Crystal & Space group & Case & Method & Lattice constant a [Å] & Mean distance from the doped site to its 12 nearest neighbours [Å] & Change in volume per atom [%] \\
\hline
VPd3 & Pm-3m & Pt substituting for Pd, 1 in 24 & r2SCAN & 3.877 & 2.741 & 0.039 \\